DFT results

1. TiVSnC (space group P3̄m1, no. 164): r²SCAN CIELAB lightness 73, a* 1, yellowness (b*) -1, CIELAB chroma 2
2. Ti3TaRu4 (space group I4/mmm): r²SCAN CIELAB lightness 80, a* 1, yellowness (b*) -4, CIELAB chroma 4
3. Sc3Pd5Ag (space group P63/mcm): r²SCAN CIELAB lightness 70, a* 2, yellowness (b*) -3, CIELAB chroma 3
4. Ti2SnP (space group R3m): r²SCAN CIELAB lightness 75, a* 1, yellowness (b*) 2, CIELAB chroma 3
5. Zr2ZnAl3 (space group P63/mmc): r²SCAN CIELAB lightness 78, a* 0.00, yellowness (b*) 2, CIELAB chroma 2
6. Y₂RhIr₄B₄ (space group Fmmm, no. 69): r²SCAN CIELAB lightness 76, a* -2, yellowness (b*) 4, CIELAB chroma 4
7. TaWB3 (space group Cmcm): r²SCAN CIELAB lightness 86, a* -2, yellowness (b*) 8, CIELAB chroma 8
8. Nb2Si (space group P-62m): r²SCAN CIELAB lightness 81, a* -5, yellowness (b*) 9, CIELAB chroma 10
9. Pd3Au2Al2 (space group C2/m): r²SCAN CIELAB lightness 79, a* 3, yellowness (b*) 8, CIELAB chroma 8
10. TiTaRhPt (space group I4̄m2, no. 119): r²SCAN CIELAB lightness 81, a* -3, yellowness (b*) 3, CIELAB chroma 4
11. AgNiSe₂ (space group R3̄m, no. 166): r²SCAN CIELAB lightness 77, a* -1, yellowness (b*) 9, CIELAB chroma 9
12. Ta4Ir5Zn (space group P4/mmm): r²SCAN CIELAB lightness 76, a* -1, yellowness (b*) -4, CIELAB chroma 4